Computed values

Calculations on a C dopant on a N site (C_N) in monoclinic dichlorobis(hydrazine)manganese(II) (MnN4H8Cl2) (C2/m) (1 in every 12 substituted) with r2SCAN yield a calculated largest energy gap near the Fermi level of 1.152 eV and a calculated HOMO-LUMO energy gap ΔE_HL of 1.152 eV.
With r2SCAN, we obtain for Zn7S2Te5 (R3m) a calculated largest energy gap near the Fermi level of 0.817 eV and a calculated HOMO-LUMO energy gap ΔE_HL of 0.817 eV.
Calculations on a Se dopant on a S site (Se_S) (site 2 of 2) in orthorhombic MgZnS2 (Pna21) (1 in every 16 substituted) with GW (G₀W₀@r²SCAN) yield a calculated largest energy gap near the Fermi level of 4.428 eV and a calculated HOMO-LUMO energy gap ΔE_HL of 4.428 eV.
With r2SCAN, we obtain for a P dopant on a Se site (P_Se) (next to 3 Cd and 1 Zn) in monoclinic Cd3Zn5S5Se3 (Pm) (1 in every 6 substituted) (remark: doubtful: the moment doesn't fit the electron count, so bands are partly filled on this k-mesh) a calculated largest energy gap near the Fermi level of 1.126 eV and a calculated HOMO-LUMO energy gap ΔE_HL of 0.000 eV.